formula, case, functional, remark, shortest O_ads–Y_surf bond distance [Å], shortest Cl_ads–Y_surf bond distance [Å], shortest Mo_ads–O_surf bond distance [Å], largest Mo-Cl bond length change upon adsorption [Å], largest Mo-O bond length change upon adsorption [Å]
"MoO2Cl2 adsorbed on fluorinated bixbyite Y2O3(111), with 9.3 F per nm²", "coverage 0.52 per nm², intact", r²SCAN+rVV10, one of several forms of this termination, 2.62, 2.76, 1.89, 0.364, 0.056